Calculated properties

Formula; Space group; System; Theory; Result
Nd3Os4Ge13; Pm-3n; (110) surface; DFT (r2SCAN); work function 4.22 eV
MoTe; P6_3/m; -; DFT (r2SCAN); "density 4.24 g/cm³; energy above competing phases 14 meV/atom; cohesive energy 4.21 eV/atom"